Calculated properties

r²SCAN run on Cu8Zn3GeS12 (Cm, monoclinic) finished: volumetric mass density = 4.44 g/cm^3, cohesive energy = 3.61 eV/atom, DOS(EF) = 0.494 per eV per atom
GGA-PBEsol run on intermetallic Ca7YPd8 (Pm-3m, cubic) finished: electrical resistivity due to phonon scattering at 300 K along the least resistive direction = 9.20 uOhm cm, resistivity anisotropy ρ_max/ρ_min = 1.00, resistivity due to phonon scattering at 77 K, calculated with Ziman's formula = 2.05 uOhm cm, temperature coefficient of resistivity (TCR) due to electron-phonon scattering at 300 K = 0.341 % per K, Drude transport lifetime τtr at T = 300 K = 29.4 fs, ħω_p (PBEsol) = 4.25 eV
r²SCAN run on AgScV2Te4 (silver scandium vanadium telluride) (P21/m, monoclinic) finished: volumetric mass density = 6.21 g/cm^3, energy above the convex hull of competing phases = 33 meV per atom, cohesive energy = 3.92 eV/atom
r2SCAN+U run on MnO (I-4m2) finished: heat of formation = -1.97 eV/atom; vs experiment: MnO (rock-salt, Fm-3m): formation enthalpy -384.8 kJ/mol (298 K)
r²SCAN run on MgCo2B2 (magnesium cobalt boride) (I4/mmm, tetragonal) finished: volumetric mass density = 5.66 g/cm^3, energy above the convex hull of competing phases = 12 meV per atom, cohesive energy = 4.92 eV/atom, DOS(EF) = 0.21 per eV per atom
HSE run on Ca2ZnAs2 (calcium zinc arsenide) (Cmc21, orthorhombic) finished: computed bandgap energy = 1.59 eV
r²SCAN run on Sr3Sc2Si3O12(110) surface (Ia-3d, cubic) finished: surface energy σ = 1.61 J m⁻²
a model fitted to full electron-phonon transport (PBEsol, on bands fitted to HSE06's, with spin-orbit coupling) run on MgBe3Te4 (magnesium beryllium telluride) (Pmn21, orthorhombic), carriers: holes finished: peak directionally averaged thermoelectric power factor for holes, predicted by a model fit to full matrix elements = 9.5 μW/(cm K²)
r²SCAN run on Be4B6O12S (I-43m, cubic) finished: heat of formation = -2.62 eV/atom
r²SCAN run on SrMg2P2 (strontium magnesium phosphide) (P-3m1, trigonal) finished: volumetric mass density = 2.84 g/cm^3, energy above the convex hull of competing phases = -101 meV per atom, cohesive energy = 3.56 eV/atom
r2SCAN+DMFT at 600 K with U = 5 eV and no U on the anions, paramagnetic, at long wavelengths run on TiTaO4 (titanium tantalum oxide) (P21/c, monoclinic), u: 5.0, double counting: following, bands: r2scan, kelvin: 600, wavelength: 5000 finished: static electronic refractive index (DFT+DMFT) = 2.69
HSE run on wolframite-type gallium niobate finished: computed bandgap energy = 4.75 eV